Calculated properties

Task: estimate the r2SCAN+rVV10 result for Ti–Ta–Al–O glass (15 at.% Ti, 11.1 at.% Ta, 6.5 at.% Al and 67.4 at.% O) (remark: a learned potential made the glass).
Answer: density 5.282 g cm⁻³, elastic modulus 99.715 GPa, average cation coordination 5.322, mean nearest-neighbour bond distance 1.920 Å and ΔEf -3.154 eV atom⁻¹

Task: estimate the DFT-r2SCAN result for amorphous Zr75N25 (remark: a learned potential made the glass).
Answer: density 6.466 g cm⁻³, mean coordination number 11.03, mean nearest-neighbour bond distance 2.969 Å and ΔEf -0.795 eV atom⁻¹